Q: What does PBEsol on HSE06 bands + spin-orbit coupling give for Ga3AlP4 in P-4m2 (remark: doubtful)?
A: The mean μp within the strained plane at T = 300 K is 189.0 cm²/Vs and the hole mobility μ⊥ at 300 K (perpendicular to the strain plane) is 186.7 cm²/Vs.

Q: What does PBEsol on HSE06 bands + spin-orbit coupling give for TiHfS4 in P-3m1, trigonal (biaxially strained by +1.2% in the (0001) plane) (remark: doubtful)?
A: The mean μp within the strained plane at T = 300 K is 14.11 cm²/Vs.

Task: estimate the PBEsol on HSE06 bands + spin-orbit coupling result for Ga2AlNP2 in Imm2 (-3% biaxial strain in the (001) plane) (remark: doubtful).
Answer: mean μp within the strained plane at T = 300 K 198.0 cm²/Vs